Simulation summary

r2SCAN+rVV10 gives KLaO<sub>2</sub>(0001) with an aluminum phosphide (110) overlayer, lattice match 4 an ideal work of separation of 0.252 J/m², a d<sub>min</sub> (film–substrate) of 3.29 angstrom and an interface dipole Δ of 2.56 eV.
r2SCAN+rVV10 gives zinc oxide (10-10) with a ScAlCO(01-12) overlayer an ideal work of separation of 1.70 J/m², a d<sub>min</sub> (film–substrate) of 1.89 angstrom and an interface dipole Δ of -0.837 eV.
r2SCAN+rVV10 gives strontium orthovanadate (01-15) with an aluminum arsenide (110) overlayer, lattice match 2 an ideal work of separation of 0.946 J/m², a d<sub>min</sub> (film–substrate) of 1.83 angstrom and an interface dipole Δ of 1.57 eV.
r2SCAN+rVV10 gives Gd<sub>3</sub>BiO<sub>3</sub>(001) with a tin diselenide (0001) overlayer an ideal work of separation of 1.04 J/m², a d<sub>min</sub> (film–substrate) of 2.97 angstrom and an interface dipole Δ of 2.68 eV.